Computed values

According to PET-MAD-S 1.6 (machine-learned potential), Pb3ZrTi2O9 (Pmm2, No. 25) (-2% biaxial strain in the (100) plane) has a strain energy of 6.470 meV per atom and a direction-averaged in-plane stress σip (positive for tension) of -4.075 GPa.

At the MACE-MPA-0 (machine-learned potential) level, LuBiSc2O6 (R32) shows a cell volume per atom of 13 Å³/atom.

According to PBEsol, corundum-type Ga2O3 (+2% biaxial strain in the (0001) plane, other dimensions held) has an average nearest-neighbor distance of 1.961 Å, a minimum distance from O to its nearest neighbors of 1.961 Å and a maximum distance from O to its first-shell neighbors of 2.108 Å.

According to PBE+D3(BJ), In2PI (R3m, No. 160) (at 0.5 GPa) has a lattice parameter a of 4.178 Å, a lattice parameter c of 25.98 Å, a mass density of 4.915 g/cm^3, an average nearest-neighbor distance of 2.769 Å, a minimum distance from I to its nearest neighbors of 3.070 Å and a maximum distance from I to its first-shell neighbors of 3.070 Å.